Simulation summary

According to PBEsol+D3(BJ), Bi3SbSe2Te4 (space group Pm) has a calculated energy gap of 0.17 eV.

At the SCAN level, sodium ruthenium iron phosphide (NaRuFeP2) (space group I-4m2) shows a mean density of states in a window of roughly ±0.2 eV centred on E_F of 0.587 states/eV per atom.

According to PBEsol, the Ba-Ag-Bi compound Ba3Ag2Bi4 (space group C2/m) has a compression modulus of 35 GPa.

At the PBEsol level, NbMo3CN3 (space group P3m1) (ε_biax = +1.6% in the (0001) plane) shows a mean density of states in a window of roughly ±0.2 eV centred on E_F of 0.347 states/eV per atom, a strain energy of 10.31 meV atom⁻¹ and a mean in-plane stress σ_∥ (positive = tensile) of 10.37 GPa.

According to PET-OMat-S+D3(BJ) (machine-learned potential), Cd5Mg2S6Se (space group R3m) has a Hill-averaged shear modulus G_H of 16.46 GPa, a polycrystalline Young's modulus (Hill) of 45.00 GPa, a single-crystal elastic constant C11 of 84.04 GPa, a single-crystal elastic constant C12 of 45.44 GPa, a single-crystal elastic constant C13 of 40.28 GPa and a single-crystal elastic constant C33 of 88.98 GPa.

According to rev-vdW-DF2, tin cadmium sulfide (Sn3Cd2S5) (space group R3m) has a calculated energy gap of 0.68 eV.

At the DD-RSH-CAM level, BaNa2GeSSe3 (space group Cm) (+2% biaxial strain parallel to (001), zero out-of-plane strain) shows a calculated energy gap of 3.50 eV.

At the PET-OMat-S (machine-learned potential) level, VRuCoAl (space group P4mm) shows a single-crystal elastic constant C44 of 105.4 GPa, a Voigt-Reuss-Hill Poisson ratio ν_VRH of 0.285, a longitudinal wave velocity of the polycrystalline aggregate of 6.542 km/s, a shear sound speed (polycrystalline) of 3.585 km/s and an elastic Debye temperature θ_D of 509.1 K.

At the PBEsol level, KNa2P (space group Pmmn) shows an E_form of -0.28 eV atom⁻¹.

According to PBEsol, HfMo6P4 (space group P-6m2) has a mean atomic volume of 14.5 Å3/atom.

According to HSE06, the In-Sc-Ni compound InSc2Ni (space group P4/mmm) (remark: doubtful: it includes the strain energy of another functional's geometry) has an E_form of -0.55 eV atom⁻¹.

According to LDA, copper zinc silicide (Cu2ZnSi2) (space group C2/m) (ε_biax = -2% in the (001) plane) has a mean density of states in a window of roughly ±0.2 eV centred on E_F of 0.269 states/eV per atom.